[r2SCAN+rVV10] C21H48N3NaZn (P1, No. 1): electron effective mass along an axis tilted 9 degrees from [11−1] = 1.7 m0, electron effective mass along an axis tilted 14 degrees from [1−10] = 2.9 m0, electron effective mass along an axis tilted 15 degrees from [101] = 3.1 m0
[r2SCAN+rVV10] C10H16Ga2 (P2_1/c, No. 14): electron effective mass along a = 0.67 m0, effective electron mass in the b direction = 2.5 m0, effective mass of electrons along the ab-plane normal = 8.0 m0
[DFT (r2SCAN)] τ-zirconium hydrogen phosphate: in-plane (ab) electron effective mass = 1.9 m0, electron effective mass along c = 1.4 m0
[r2SCAN+rVV10] C15H19CoO (P-1, No. 2): effective mass of electrons at an angle of 8° to the crystallographic a axis = 5.5 m0, electron effective mass at 28° from the normal to the ac plane = 29 m0
[DFT (r2SCAN)] Ti2AmO6 (C2/m, No. 12): electron effective mass along a = 3.3 m0, effective electron mass in the b direction = 10 m0, effective mass of electrons along the ab-plane normal = 16 m0
[r2SCAN+rVV10] C30H24CoN4O14 (P-1): electron effective mass at 15° from c* = 0.97 m0, m_e* at 19° from b = 3.7 m0, effective mass of electrons at an angle of 15° to the crystallographic a axis = 9.9 m0
[r2SCAN+rVV10] HgAuF5 (P-1): effective mass of conduction electrons along a direction inclined 9° to the reciprocal lattice vector a* = 0.33 m0, electron effective mass along an axis tilted 8 degrees from [011] = 0.49 m0, electron effective mass along an axis tilted 5 degrees from [01−1] = 0.76 m0
[r2SCAN+rVV10] ZnYNaCl6 (P-31c, No. 163): in-plane (ab) electron effective mass = 1.2 m0, electron effective mass along c = 3.8 m0
[r2SCAN+rVV10] PuAgBaTe3 (Cmcm, No. 63): electron effective mass along c = 3.9 m0, electron effective mass along a = 7.3 m0
[r2SCAN+rVV10] InAg2CsCl6 (R3, No. 146): in-plane (ab) electron effective mass = 0.40 m0, electron effective mass along c = 0.52 m0
[r2SCAN+rVV10] Cu2SrCs2Cl6 (C2/m, No. 12): effective electron mass in the b direction = 0.42 m0, effective mass of electrons at an angle of 2° to the crystallographic a axis = 0.48 m0, electron effective mass at 2° from c* = 0.58 m0
[DFT (r2SCAN)] PaLi2F7 (C2/c, No. 15): m_e* at 11° from c = 39 m0
[DFT (r2SCAN)] Na4LiBiO5 (C2/m): m_e* at 8° from c = 0.35 m0, effective electron mass in the b direction = 0.49 m0, effective mass of conduction electrons along a direction inclined 8° to the reciprocal lattice vector a* = 0.57 m0
[r2SCAN+U] Mn3Sr4O8Cl2 (I4/mmm, No. 139): in-plane (ab) electron effective mass = 0.29 m0
[DFT (r2SCAN)] RbNF6 (R-3, No. 148): in-plane (ab) electron effective mass = 2.0 m0, electron effective mass along c = 2.5 m0
[r2SCAN+rVV10] HoPr2Rb3Te6 (C2/m, No. 12): effective electron mass in the b direction = 0.44 m0, electron effective mass along a = 0.44 m0, effective mass of electrons along the ab-plane normal = 0.73 m0
[r2SCAN+rVV10] Y2TlCsS4 (P-6m2, No. 187): in-plane (ab) electron effective mass = 0.52 m0
[DFT (r2SCAN)] CaPbB2O6 (R-3, No. 148): in-plane (ab) electron effective mass = 0.75 m0, electron effective mass along c = 3.7 m0
[r2SCAN+rVV10] RbNaPbCl6 (P312): in-plane (ab) electron effective mass = 1.8 m0, electron effective mass along c = 1.4 m0
[DFT (r2SCAN)] LaAsO3 (P21/c): effective mass of conduction electrons along a direction inclined 2° to the reciprocal lattice vector a* = 0.72 m0, m_e* at 2° from c = 1.7 m0, effective electron mass in the b direction = 7.0 m0
[r2SCAN+rVV10] ScCsGe2Br8 (P-3, No. 147): in-plane (ab) electron effective mass = 2.5 m0, electron effective mass along c = 20 m0
[r2SCAN+rVV10] GaTlK2Br4 (P2/m, No. 10): effective electron mass in the b direction = 0.39 m0, electron effective mass along c = 0.40 m0, electron effective mass m* parallel to the reciprocal axis a* = 0.85 m0
[r2SCAN+U+rVV10] FeRbBr3 (C2/c, No. 15): electron effective mass along an axis tilted 15 degrees from [101] = 4.3 m0, m_e* at 23° from c = 4.8 m0, effective electron mass in the b direction = 22 m0
[DFT (r2SCAN)] BiY6O12 (R-3, No. 148): in-plane (ab) electron effective mass = 6.7 m0, electron effective mass along c = 11 m0
[DFT (r2SCAN)] RhAlSe3 (Pnma, No. 62): effective electron mass in the b direction = 0.87 m0, electron effective mass along a = 1.1 m0, electron effective mass along c = 1.2 m0
[r2SCAN+U] ZrCrSr2O6 (I4/m, No. 87): in-plane (ab) electron effective mass = 0.51 m0
[r2SCAN+U+rVV10] hexagonal RbMnCl3 (P63/mmc): in-plane (ab) electron effective mass = 6.7 m0
[r2SCAN+rVV10] C6H16N2O6 (P2_1, No. 4): effective electron mass m*_e (∥ [10−1]) = 4.7 m0, electron effective mass along an axis tilted 12 degrees from [101] = 20 m0
[DFT (r2SCAN)] Ba2Zn(PO4)2 (C2/m): effective electron mass in the b direction = 0.47 m0, electron effective mass along an axis tilted 29 degrees from [101] = 0.64 m0, electron effective mass along an axis tilted 3 degrees from [10−1] = 0.75 m0
[r2SCAN+rVV10] InLiK2P2 (Ibam, No. 72): electron effective mass along a = 0.39 m0, electron effective mass along c = 0.48 m0, effective electron mass in the b direction = 0.59 m0
[r2SCAN+rVV10] C4H12CuN10O8 (P21/c): effective electron mass in the b direction = 8.3 m0, effective electron mass m*_e (∥ [10−1]) = 9.2 m0, effective mass of conduction electrons along a direction inclined 27° to the reciprocal lattice vector a* = 19 m0
[DFT (r2SCAN)] PbAlRuO6 (P-31c): in-plane (ab) electron effective mass = 1.8 m0, electron effective mass along c = 3.5 m0